Computed values

| compound | case | method | remark | theoretical gap of the cell at Γ (at the transition state) [eV] | theoretical gap of the cell at Γ (in the product) [eV] |
|---|---|---|---|---|---|
| amorphous Nb2O5 network | reaction Nb-O + H2S → Nb-SH + H-O of one molecule with one Nb-O bond, at one 2.01 Å bond picked for a low transition state, with the attacked Nb bonded to 5 O, and the leaving O to 2 Nb at an angle of 151° to the bond | PBE0-D3(BJ) on r2SCAN+rVV10 geometries | a learned potential made the glass; the attacked bond doesn't fully break | 4.66 | 3.98 |